Computed values

LiNRh<sub>2</sub>Zr<sub>3</sub> [Fd-3m, cubic]; DFT (r2SCAN); theoretical density: 7.76 g/cc; formation energy ΔE<sub>cp</sub> relative to the most competing phases: 63 meV/atom; cohesion energy: 5.90 eV per atom; DOS(E<sub>F</sub>): 0.45 per eV per atom
Pb2Sc14N10S3 [P-6m2]; DFT (r2SCAN); theoretical density: 4.98 g/cc; formation energy ΔE<sub>cp</sub> relative to the most competing phases: 137 meV/atom; cohesion energy: 5.94 eV per atom; DOS(E<sub>F</sub>): 0.09 per eV per atom
La25Ti [P63/m]; DFT (r2SCAN); theoretical density: 6.07 g/cc; cohesion energy: 3.94 eV per atom; DOS(E<sub>F</sub>): 1.17 per eV per atom
Ca<sub>4</sub>S<sub>3</sub>Se<sub>2</sub>Sn [P4/nmm, tetragonal]; DFT (r2SCAN); theoretical density: 3.59 g/cc; formation energy ΔE<sub>cp</sub> relative to the most competing phases: 31 meV/atom; cohesion energy: 4.55 eV per atom
B<sub>6</sub>Li [Pm-3m, cubic]; DFT (r2SCAN); theoretical density: 1.69 g/cc; formation energy ΔE<sub>cp</sub> relative to the most competing phases: 176 meV/atom; DOS(E<sub>F</sub>): 0.14 per eV per atom
BiHf8Zr7O32 [Cmm2]; DFT (r2SCAN); theoretical density: 8.47 g/cc; formation energy ΔE<sub>cp</sub> relative to the most competing phases: 52 meV/atom; cohesion energy: 7.39 eV per atom
Fe2Ga2S5 [P-3m1]; r2SCAN+rVV10; theoretical density: 4.02 g/cc; formation energy ΔE<sub>cp</sub> relative to the most competing phases: 51 meV/atom; cohesion energy: 4.13 eV per atom
CuLi<sub>12</sub>S<sub>32</sub>Sb<sub>4</sub>Zn<sub>16</sub> [P2, monoclinic], NSP calculation; DFT (r2SCAN); theoretical density: 3.41 g/cc; cohesion energy: 3.24 eV per atom; DOS(E<sub>F</sub>): 0.098 per eV per atom
Bi<sub>2</sub>Gd<sub>4</sub>O<sub>9</sub> [P-3m1, trigonal]; DFT (r2SCAN); theoretical density: 9.04 g/cc; cohesion energy: 5.93 eV per atom
BCo<sub>3</sub>Ge<sub>3</sub>Ni<sub>2</sub> [P6<sub>3</sub>/mcm, hexagonal], NSP calculation; DFT (r2SCAN); theoretical density: 8.78 g/cc; cohesion energy: 4.63 eV per atom; DOS(E<sub>F</sub>): 0.551 per eV per atom
Ag2HgGeTeSe3 [Cm]; r2SCAN+rVV10; theoretical density: 6.53 g/cc; formation energy ΔE<sub>cp</sub> relative to the most competing phases: 30 meV/atom; cohesion energy: 2.90 eV per atom
BeNi<sub>2</sub>V [P4/mmm, tetragonal]; DFT (r2SCAN); theoretical density: 7.28 g/cc; formation energy ΔE<sub>cp</sub> relative to the most competing phases: 1 meV/atom; cohesion energy: 4.76 eV per atom; DOS(E<sub>F</sub>): 0.57 per eV per atom
HeNi<sub>4</sub>P<sub>12</sub> [Im-3, cubic]; DFT (r2SCAN); theoretical density: 4.26 g/cc; cohesion energy: 3.79 eV per atom; DOS(E<sub>F</sub>): 0.443 per eV per atom
Ag<sub>12</sub>Cd<sub>11</sub>Ga<sub>11</sub>GdTe<sub>36</sub>Zn [Cm, monoclinic]; r2SCAN+rVV10; theoretical density: 5.88 g/cc; formation energy ΔE<sub>cp</sub> relative to the most competing phases: 40 meV/atom; cohesion energy: 2.91 eV per atom
Ca<sub>3</sub>InTe<sub>4</sub> [Pm-3m, cubic]; DFT (r2SCAN); theoretical density: 4.81 g/cc; formation energy ΔE<sub>cp</sub> relative to the most competing phases: 47 meV/atom; cohesion energy: 3.73 eV per atom; DOS(E<sub>F</sub>): 0.17 per eV per atom
ordered CsGa<sub>0.5</sub>Al<sub>0.5</sub>Te<sub>2</sub> [I-42m, tetragonal]; r2SCAN+rVV10; theoretical density: 4.96 g/cc; formation energy ΔE<sub>cp</sub> relative to the most competing phases: 28 meV/atom; cohesion energy: 3.21 eV per atom
N<sub>3</sub>Ti<sub>2</sub>Zr [Fddd, orthorhombic]; DFT (r2SCAN); theoretical density: 6.09 g/cc; formation energy ΔE<sub>cp</sub> relative to the most competing phases: 54 meV/atom; cohesion energy: 6.80 eV per atom; DOS(E<sub>F</sub>): 0.41 per eV per atom
As<sub>2</sub>BFe<sub>4</sub> [I4/mcm, tetragonal]; DFT (r2SCAN); theoretical density: 7.46 g/cc; formation energy ΔE<sub>cp</sub> relative to the most competing phases: 71 meV/atom; cohesion energy: 4.46 eV per atom; DOS(E<sub>F</sub>): 0.51 per eV per atom
Tc<sub>2</sub>TiV<sub>2</sub> [I4/mmm, tetragonal]; DFT (r2SCAN); theoretical density: 8.21 g/cc; formation energy ΔE<sub>cp</sub> relative to the most competing phases: -35 meV/atom; cohesion energy: 5.79 eV per atom; DOS(E<sub>F</sub>): 0.45 per eV per atom
CsN<sub>3</sub>Zr<sub>2</sub> [I4/mmm, tetragonal]; DFT (r2SCAN); theoretical density: 5.98 g/cc; formation energy ΔE<sub>cp</sub> relative to the most competing phases: 25 meV/atom; cohesion energy: 5.81 eV per atom
Cu3ScS3 [P63/mmc]; DFT (r2SCAN); theoretical density: 4.77 g/cc; formation energy ΔE<sub>cp</sub> relative to the most competing phases: 85 meV/atom; cohesion energy: 4.37 eV per atom; DOS(E<sub>F</sub>): 0.40 per eV per atom
B<sub>8</sub>Ni<sub>7</sub>Pd<sub>2</sub> [C2/m, monoclinic]; DFT (r2SCAN); theoretical density: 8.05 g/cc; formation energy ΔE<sub>cp</sub> relative to the most competing phases: 39 meV/atom; cohesion energy: 5.53 eV per atom; DOS(E<sub>F</sub>): 0.27 per eV per atom
S<sub>15</sub>Sc<sub>14</sub>Se<sub>6</sub> [P2<sub>1</sub>/m, monoclinic]; r2SCAN+rVV10; theoretical density: 3.45 g/cc; formation energy ΔE<sub>cp</sub> relative to the most competing phases: 50 meV/atom; cohesion energy: 5.56 eV per atom
B<sub>6</sub>Co<sub>12</sub>GaInNaNi<sub>8</sub> [F-43m, cubic]; DFT (r2SCAN); theoretical density: 8.21 g/cc; formation energy ΔE<sub>cp</sub> relative to the most competing phases: 91 meV/atom; cohesion energy: 4.86 eV per atom; DOS(E<sub>F</sub>): 0.64 per eV per atom